Task: estimate the r2SCAN result for Mn on the Co site (site 1 of 2) in tavorite-type LiCoSO4F (1 out of 4).
Answer: substitutional energy -1.91 eV

Q: What does HSE06 give for P on the S site (site 4 of 4) in monoclinic Pb6S4SeTe (Cm, no. 8) (1 out of 12) (remark: doubtful: it includes the strain energy of another functional's geometry)?
A: The substitutional energy is 2.30 eV.

Q: What does r2SCAN give for Tl substituting for Ga in ScZn2Ga2 (I4/mmm) (1 in 10)?
A: The substitutional energy is 1.33 eV.

Task: estimate the r2SCAN result for a substitutional As dopant in body-centered cubic V (1 out of 32).
Answer: substitutional energy -1.59 eV

Task: estimate the HSE06 result for Ge on the As site (site 3 of 4) in triclinic Ga4Al3As4Sb3 (P1, no. 1) (1 out of 8) (remark: doubtful: it includes the strain energy of another functional's geometry).
Answer: substitutional energy 1.61 eV

Task: estimate the PET-OMat-S (machine-learned potential) result for Si on the Al site (site 1 of 3) in trigonal In3Al3NP5 (P3m1, no. 156) (1 out of 9).
Answer: substitutional energy 1.11 eV

Task: estimate the PBEsol result for Na on the Sb site in enargite-type Cu3SbS4 (1 out of 4).
Answer: substitutional energy -0.28 eV

Q: What does MACE-MPA-0 (machine-learned potential) give for Co substituting for Ni in Sc5Ni2Sn (Fmmm) (1 in 8)?
A: The substitutional energy is 0.25 eV.

Task: estimate the vdW-DF3-opt2 result for I on the Te site (site 1 of 2) in monoclinic Cd7S2Se3Te2 (Cm, no. 8) (1 out of 6) (remark: doubtful: it includes the strain energy of another functional's geometry).
Answer: substitutional energy -0.06 eV

Task: estimate the MACE-MPA-0+D3(BJ) (machine-learned potential) result for P on the S site (next to 3 Ca and 3 Sb) in rhombohedral Ca3Sb2S4Te2 (R-3m, no. 166) (1 out of 16).
Answer: substitutional energy 1.75 eV

Task: estimate the PBEsol result for B on the C site in orthorhombic Hf3CP (Cmcm, no. 63) (1 out of 6).
Answer: substitutional energy 1.00 eV

Task: estimate the SOGGA result for As on the Te site in rhombohedral PdTe (R-3m, no. 166) (1 out of 14) (remark: doubtful: it includes the strain energy of another functional's geometry).
Answer: substitutional energy 0.49 eV

Task: estimate the PBEsol result for Al substituting for Ga (site 5 of 8) in Ga8P2As5Sb (Pm) (1 in 16).
Answer: substitutional energy -0.23 eV

Task: estimate the r2SCAN result for Sn on the Ga site in hexagonal Mo2Ga2C (P63/mmc, no. 194) (1 out of 16).
Answer: substitutional energy 0.32 eV

Task: estimate the r²SCAN+SOC result for Bi on the Ta site in trigonal TaVN (P3m1, no. 156) (1 out of 9).
Answer: substitutional energy 4.63 eV

Task: estimate the r²SCAN+rVV10 result for Al on the Zn site (next to 1 Se and 3 Te) in trigonal MgZn3Se2Te2 (P3m1, no. 156) (1 out of 12).
Answer: substitutional energy 1.16 eV

Q: What does r2SCAN give for Cd substituting for Fe in D019 Fe3Sn (P63/mmc) (1 in 18)?
A: The substitutional energy is 1.21 eV.

Task: estimate the HSE06 result for Ir on the Rh site (14-fold site) in tetragonal Rh3NiAl4 (P4/mmm, no. 123) (1 out of 12).
Answer: substitutional energy 0.36 eV

Q: What does PBEsol give for Mn on the Ti site (site 5 of 5) in orthorhombic HfTi5C2N4 (Pmm2, no. 25) (1 out of 20)?
A: The substitutional energy is 3.51 eV.

Q: What does MACE-MPA-0 (machine-learned potential) give for W on the Zr site in tetragonal ZrAgZn2 (P4/mmm, no. 123) (1 out of 8)?
A: The substitutional energy is 1.57 eV.

Q: What does PBEsol give for K on the La site in tetragonal LaCo2BP (I4mm, no. 107) (1 out of 5)?
A: The substitutional energy is 2.70 eV.

Q: What does PBEsol give for K on the Cs site in trigonal CsCaInBr6 (P312, no. 149) (1 out of 6)?
A: The substitutional energy is 0.34 eV.

Q: What does BEEF-vdW give for Pd on the Pt site (5-fold site) in orthorhombic LaPt2Ga (Pnma, no. 62) (1 out of 16) (remark: doubtful: it includes the strain energy of another functional's geometry)?
A: The substitutional energy is 0.34 eV.

Q: What does PBEsol give for B on the C site (5-fold site) in CaC2-III (C2/m, no. 12) (1 out of 16)?
A: The substitutional energy is 2.47 eV.

Task: estimate the r2SCAN result for B on the N site in tetragonal Hf4CN (I41md, no. 109) (1 out of 6).
Answer: substitutional energy 3.07 eV

Task: estimate the PBEsol result for Al on the Ga site in orthorhombic LaGaO3 (1 out of 8).
Answer: substitutional energy -3.02 eV

Q: What does PBEsol give for Hg substituting for Zn (site 3 of 3) in SrCa2Zn9 (C2/m) (1 in 27)?
A: The substitutional energy is -0.25 eV.

Task: estimate the PET-OMat-S (machine-learned potential) result for Nb on the W site in hexagonal WC (P-6m2, no. 187) (1 out of 18).
Answer: substitutional energy -0.21 eV

Q: What does mBEEF give for In substituting for Zn in Ca3Zn2As4 (C2/m) (1 in 8) (remark: doubtful: it includes the strain energy of another functional's geometry)?
A: The substitutional energy is 0.46 eV.

Q: What does MACE-MPA-0 (machine-learned potential) give for Bi substituting for Ge in Zr2TiGeO8 (P2) (1 in 4) (remark: doubtful: it relaxed to a cell whose proportions differ from the given one's by over 8%)?
A: The substitutional energy is 1.71 eV.

Task: estimate the r2SCAN result for Bi on the Te site (next to 3 Cd and 1 Mg) in triclinic Mg2Cd2STe3 (P1, no. 1) (1 out of 12).
Answer: substitutional energy 2.28 eV

Task: estimate the PBEsol result for Cr on the Mo site in tetragonal Ta3Mo2Rh (P4/mmm, no. 123) (1 out of 8).
Answer: substitutional energy 0.42 eV